PBEsol gives a Li dopant on a Nb site in NbS (#156) (on 1 of 18 sublattice sites) a substitutional energy of -0.7 eV. MACE-MPA-0 (machine-learned potential) predicts that a substitutional Sb atom in Ni (on 1 of 27 sublattice sites) has a substitutional energy of -0.1 eV. SevenNet-0 (machine-learned potential) predicts that Y substituting for U in USi3 (Pm-3m) (1 in 8) has a substitutional energy of 0.7 eV. PBEsol gives a Cr dopant on a Ti site (next to 10 Pd and 4 Ti) in Ti₃Pd₅ (#123) (on 1 of 12 sublattice sites) a substitutional energy of 1.9 eV. LDA predicts that a Bi dopant on a Sc site in ScZr₃O (#221) (on 1 of 8 sublattice sites) (remark: doubtful: it includes the strain energy of another functional's geometry) has a substitutional energy of 0.1 eV. LDA gives a Ru dopant on an Ir site in TiIrAl₅ (#123) (on 1 of 4 sublattice sites) (remark: doubtful: it includes the strain energy of another functional's geometry) a substitutional energy of 0.8 eV. LDA gives a W dopant on an Ag site in B11 TiAg (on 1 of 16 sublattice sites) (remark: doubtful: it includes the strain energy of another functional's geometry) a substitutional energy of 2.1 eV. PET-MAD-S 1.6 (machine-learned potential) gives a Zr dopant on a Sc site in ScRh₂Pt (#123) (on 1 of 8 sublattice sites) a substitutional energy of -0.3 eV. r2SCAN+rVV10 gives Si substituting for Ge in La2NiGeO6 (C2/m) (1 in 4) (remark: not the ground state; doubtful: it includes the strain energy of another functional's geometry) a substitutional energy of -3.1 eV. PBEsol predicts that K substituting for Na in Cs2NaLi3As2 (Pm) (1 in 4) has a substitutional energy of 0.4 eV. LDA predicts that a F dopant on an O site (site 1 of 2) in Na₅InO₄ (#59) (on 1 of 16 sublattice sites) (remark: doubtful: it includes the strain energy of another functional's geometry) has a substitutional energy of -0.7 eV. PBEsol predicts that a Mg dopant on an In site (site 2 of 6) in In₆Ga₂As₇Sb (#8) (on 1 of 18 sublattice sites) has a substitutional energy of 0.0 eV. r2SCAN gives an In dopant on a Mg site in MgY₂Rh (#123) (on 1 of 8 sublattice sites) a substitutional energy of -1.2 eV. LDA predicts that Pb substituting for Al (site 2 of 2) in InAl2B2As5 (Cm) (1 in 6) (remark: doubtful: it includes the strain energy of another functional's geometry) has a substitutional energy of 2.4 eV. PBEsol gives N substituting for S (site 1 of 3) in a sheet of TaWS3Se (1 in 18) a substitutional energy of 1.4 eV. HSE06 predicts that Si substituting for As (site 1 of 3) in Al5NAs3Sb (Cm) (1 in 18) (remark: doubtful: it includes the strain energy of another functional's geometry) has a substitutional energy of 2.0 eV. r2SCAN predicts that a Fe dopant on a Si site in CdI2-type SiS₂ (on 1 of 9 sublattice sites) (remark: doubtful: it includes the strain energy of another functional's geometry) has a substitutional energy of 0.9 eV. vdW-DF2 predicts that B substituting for Ge in alpha-PbO2-type GeO2 (Pbcn) (1 in 8) has a substitutional energy of 1.1 eV. HSE06 predicts that Cr substituting for Sn in Sr2SnO4 (P42/ncm) (1 in 4) (remark: doubtful: it includes the strain energy of another functional's geometry) has a substitutional energy of -0.5 eV. SevenNet-0 (machine-learned potential) predicts that a Ga dopant on a Cu site (site 1 of 2) in enargite-type Cu₃PSe₄ (on 1 of 12 sublattice sites) has a substitutional energy of -0.4 eV. vdW-DF-cx gives an As dopant on a Se site (next to 1 Cu and 1 Nb) in KCu₂NbSe₄ (#6) (on 1 of 16 sublattice sites) (remark: doubtful: it includes the strain energy of another functional's geometry) a substitutional energy of 2.0 eV. PET-MAD-S 1.6 (machine-learned potential) predicts that Cl substituting for S (site 1 of 2) in SnPtS2Te2 (P3m1) (1 in 8) (remark: doubtful: it includes the strain energy of another functional's geometry) has a substitutional energy of -0.3 eV. vdW-DF predicts that a Tl dopant on a Sn site in LiScPdSn (#216) (on 1 of 8 sublattice sites) (remark: doubtful: it includes the strain energy of another functional's geometry) has a substitutional energy of 1.2 eV. HSE06 predicts that a S dopant on a P site (site 2 of 4) in Ga₃Al₄P₄As₃ (#160) (on 1 of 12 sublattice sites) (remark: doubtful: it includes the strain energy of another functional's geometry) has a substitutional energy of 0.8 eV. PBEsol gives a Cd dopant on a vanadium site in Cu3Au-type VIr₃ (on 1 of 8 sublattice sites) a substitutional energy of 2.6 eV. PBEsol predicts that a Sb dopant on a N site (site 1 of 6) in Sc₄InAlN₆ (#25) (on 1 of 24 sublattice sites) has a substitutional energy of 7.4 eV. r2SCAN+rVV10 predicts that a Mn dopant on a Ti site in ZrTiTa₂Si₈ (#25) (on 1 of 4 sublattice sites) (remark: doubtful: it includes the strain energy of another functional's geometry) has a substitutional energy of 1.9 eV. LDA gives a Se dopant on a S site in Mg₂CuGaS₄ (#121) (on 1 of 16 sublattice sites) (remark: doubtful: it includes the strain energy of another functional's geometry) a substitutional energy of 0.6 eV. r2SCAN+SOC predicts that a Ba dopant on a Ca site in orthorhombic CaTiO₃ (on 1 of 8 sublattice sites) has a substitutional energy of 1.0 eV. r2SCAN gives Se substituting for S (site 3 of 3) in Gd2S3 (Pnma) (1 in 24) (remark: doubtful: it includes the strain energy of another functional's geometry) a substitutional energy of 0.5 eV. vdW-DF-cx gives a Hf dopant on a Ru site in tetragonal perovskite SrRuO₃ (#140) (on 1 of 8 sublattice sites) (remark: doubtful: it includes the strain energy of another functional's geometry) a substitutional energy of -7.9 eV. vdW-DF-cx predicts that a Te dopant on a Se site in W₃MoS₆Se₂ (#44) (on 1 of 4 sublattice sites) (remark: doubtful: it includes the strain energy of another functional's geometry) has a substitutional energy of 0.9 eV.